Calculated properties

[r2SCAN+rVV10] bare Si(100) slab with p(2×2) dimer buckling, etch step F2(g) → 2 F (each on 1 Si) (F2 breaking its F-F bond), in-plane cell area of 1.18 nm² (remark: not checked against measurements; no saddle was found): forward barrier from the starting geometry of the path = 0.00 eV
[ωB97M-V//r2SCAN+rVV10] amorphous SiO2 with 4.1 OH per nm², carrying the product of O-H* + Mo(PhEt)2 → O-Mo(PhEt)(PhEt·H)*, reaction Mo(PhEt)(PhEt·H)* + H2 → MoH(PhEt)* + PhEt·H2, supercell area of 1.45 nm² (remark: not checked against measurements; a lower path may exist; one patch of a glass that a learned potential made; the precursor's own reaction is doubtful; the slab has a lower form): activation barrier relative to the adsorbed state = 1.05 eV, apparent barrier (transition state vs. separated reactants) = 0.96 eV